Calculated properties

Q: What does HSE06@PBE give for gallium aluminum nitride (GaAlN2) (P3m1) (-1.5% uniaxial strain along [1-100])?
A: The calculated smallest direct gap is 4.184 eV.

Q: What does PBE0@PBE give for sodium tantalum sulfide (NaTaS3) (Cc) (at 2 GPa)?
A: The calculated smallest direct gap is 1.428 eV.

Task: estimate the PBE+D3(BJ) result for BiSb3S2Te4 (Cm) (+1.6% uniaxial strain along [100]).
Answer: volume 29.4 Å³ per atom

Task: estimate the PET-OMAD-S (machine-learned potential) result for LiAsSe2 (P4/mmm).
Answer: formation energy -0.48 eV per atom

Task: estimate the DFT-PBE result for Al4P3As (Amm2).
Answer: density 2.663 g/cm³, mean distance to the nearest neighbour 2.395 Å, lattice constant a 3.932 Å, lattice constant b 7.865 Å, lattice constant c 11.12 Å and mean distance from the Al site to its 4 nearest neighbours 2.408 Å

Task: estimate the PET-OMAD-S (machine-learned potential) result for GaB2As2Sb (P3m1).
Answer: formation energy 0.15 eV per atom

Q: What does PET-OMAD-S+D3(BJ) (machine-learned potential) give for indium gallium selenide (InGaSe2) (P-3m1)?
A: The formation energy is -0.45 eV per atom.

Task: estimate the SevenNet-l3i5 (machine-learned potential) result for FeCoNi (P3m1) (-3% uniaxial strain along [0001]).
Answer: volume 10.9 Å³ per atom